Simulation summary

Formula, Space group, Method, Result
barium molybdenum oxide Ba6Mo3O14, P3, r²SCANh, maximum magnetic moment on an individual atom 1.03 Bohr magnetons; volume magnetization μ0M 0.00 T; FM stabilisation energy against the most favourable competing order -8 meV per magnetic atom
Co2AlB2, Cmmm, r2SCAN, maximum magnetic moment on an individual atom 0.54 Bohr magnetons; volume magnetization μ0M 0.00 T; abs(P(EF)) 0.00 %; FM stabilisation energy against the most favourable competing order -7 meV per magnetic atom